Calculations on HfZr₂TiSi₄ (space group No. 6) with DFT-PBE yield a density of states N(E) averaged over approximately EF ± 0.2 eV of 0.284 states/eV per atom.

Calculations on ordered Hf₀.₅Ti₀.₅N (space group No. 164) with SevenNet-0 (machine-learned potential) (remark: without LO-TO splitting) yield a highest optical phonon frequency at Γ of 639 cm⁻¹.

With PET-OMat-S (machine-learned potential), we obtain for TiBi2FeO6 (space group C2/m) a modulus of rigidity (Hill average) of 48.84 GPa and a Young's modulus (Voigt–Reuss–Hill average) of 99.06 GPa.

With PET-OMat-S (machine-learned potential), we obtain for Bi₂SbTe₃ (space group No. 164) (remark: doubtful: it relaxed to a cell whose proportions differ from the given one's by over 8%) a single-crystal elastic constant C44 of 34.66 GPa, a Poisson's ratio (Voigt–Reuss–Hill average) of 0.304, a vL (polycrystal) of 3.028 km s⁻¹, a transverse elastic wave velocity in the polycrystal of 1.606 km s⁻¹ and a ΘD (elastic) of 168.3 K.

Calculations on SnTeO₄ (space group No. 65) with MACE-MPA-0+D3(BJ) (machine-learned potential) yield a K0 of 175 GPa.

Calculations on TiSnS₄ (space group No. 156) (at 2 GPa) with GLLB-SC yield an electron effective mass m* of 0.69 mₑ.

With AM05, we obtain for HfSnS₄ (space group No. 65) an E_form of -0.79 eV atom⁻¹.

Calculations on ordered ZnSe₀.₅Te₀.₅ (space group No. 156) (at 6 GPa) with DFT-PBEsol (remark: without LO-TO splitting) yield a highest optical phonon frequency at Γ of 246 cm⁻¹.

With DFT-PBEsol, we obtain for Nb6CoCu (space group Pm-3) (on the lattice of Mo6CoCu) a calculated energy gap of 0.00 eV.

With rev-vdW-DF2, we obtain for MoCrS₂Se₂ (space group No. 156) (-1.2% biaxial strain in the (0001) plane) (remark: doubtful: the gap is so narrow that the bands may be inverted) a hole eff. mass (directional harmonic avg.) of 2.006 mₑ.

Calculations on hcp Fe (space group P63/mmc) with DFT-PBEsol yield a single-crystal elastic constant C13 of 162.9 GPa, a single-crystal elastic constant C33 of 675.0 GPa and a single-crystal elastic constant C44 of 191.1 GPa.

Calculations on CuIn (space group Pm-3m) with DFT-PBE yield an E_form of 0.15 eV atom⁻¹.

Calculations on W2Ta2SSe7 (space group P3m1) with PBE+D3(BJ) yield a density of 8.959 g/cm^3, a nearest-neighbor distance averaged over all atoms of 2.543 Å, an a-axis lattice constant of 3.338 Å, a c-axis length of 25.25 Å and a mean distance between the tantalum site and the 6 closest atoms of 2.552 Å.

With PBEsol+D3(BJ), we obtain for RbPbI₂Br (space group No. 47) (at 6 GPa) a mean atomic volume of 33.3 Å3/atom.

Calculations on MoReSe₄ (space group No. 187) with LDA (VWN) yield a density of states N(E) averaged over approximately EF ± 0.2 eV of 0.613 states/eV per atom.

Calculations on ZrTiSiGe (space group No. 6) (+1.6% uniaxial strain along [010], other dimensions held) with SevenNet-l3i5 (machine-learned potential) yield an E_strained − E_unstrained of 2.569 meV per atom and a uniaxial stress (tension positive) of 2.934 GPa.